First-principles data

Ca8O31Ta16 (Pm, monoclinic) by r²SCAN → energy of formation -2.85 eV per atom